- ordered Ba0.5Ca0.5AgAs0.75P0.25 (Cm, monoclinic): optB88-vdW (remark: doubtful: it includes the strain energy of another functional's geometry) energy of mixing ΔE_mix (reference states: BaCaAg2As2 and BaCaAg2P2, both in space group P-3m1) 2.345 meV per atom